Simulation summary

Crystal; Theory; Remark; Optical dielectric constant; Total static dielectric constant
glassy Al0.63Hf0.15Zr0.15Y0.07O0.82N0.55; r2SCAN+rVV10; a learned potential made the glass; 4.33; 15.1
amorphous Si45C22H22N11 at 2.372 g/cm³; r2SCAN+rVV10; a learned potential made the glass; 6.49; 9.89
amorphous Hf90Al10 oxide; r2SCAN+rVV10; a learned potential made the glass; 4.22; 18.5
glassy Se52Sb48; r2SCAN+rVV10; a learned potential made the glass; 13.0; 34.4
glassy SiO2-Al2O3 (molar ratio 87:13); r2SCAN+rVV10; "a learned potential made the glass; the cells have voids"; 2.21; 4.30
glassy B0.25C0.43H0.32 (2.374 g/cm3); r2SCAN+rVV10; "a learned potential made the glass; the glass is under strong stress"; 9.42; 13.1
amorphous Al59Si41 oxide; r2SCAN+rVV10; a learned potential made the glass; 2.48; 6.19
glassy HfO2-Al2O3-La2O3 (molar ratio 76.5:16.7:6.8); r2SCAN+rVV10; a learned potential made the glass; 3.99; 17.1
glassy Se65Ge22In13; r2SCAN+rVV10; a learned potential made the glass; 7.30; 12.3
glassy CaO-Al2O3-SiO2 (molar ratio 49.4:23.5:27.2); r2SCAN+rVV10; a learned potential made the glass; 2.74; 9.66
glassy HfO2-SiO2-Nb2O5 (molar ratio 63.4:27.3:9.3); r2SCAN+rVV10; a learned potential made the glass; 3.73; 14.5
amorphous Si92H8 at 2.391 g/cm³; r2SCAN+rVV10; a learned potential made the glass; 18.1; 19.4